DFT results

When Ni3Pd3Si2B in P-62m is calculated with DFT-r2SCAN, the formation energy from the elements is -0.45 eV atom⁻¹.

When BePt2 in I4/mmm, No. 139 is calculated with DFT-r2SCAN, the crystal density is 17.44 g cm⁻³, the cohesive energy per atom is 5.64 eV atom⁻¹ and the total DOS at the Fermi energy is 0.33 per eV per atom.

When Fe3Li4O8Ru in Pm, No. 6 is calculated with r2SCAN+U, the crystal density is 4.89 g cm⁻³ and the energy above the lowest-energy combination of other phases is 52 meV per atom.

We ran r2SCAN+U+rVV10 on CoI6Th in R3, No. 146 and found that its theoretical energy gap is 2.23 eV.